Task: estimate the MACE-MPA-0 (machine-learned potential) result for Bh-ordered CoPt.
Answer: bulk modulus 231 GPa

Q: What does PET-OMAD-S+D3(BJ) (machine-learned potential) give for CdSnBr6 (space group R3)?
A: The bulk modulus is 17 GPa.

Q: What does DFT (PBEsol) give for TiNb3O8 (space group Immm)?
A: The density of states within about 0.4 eV of the Fermi level is 0.531 states/eV per atom.

Task: estimate the DFT (PBEsol) result for MoSi2-type TaNi2.
Answer: formation energy -0.35 eV/atom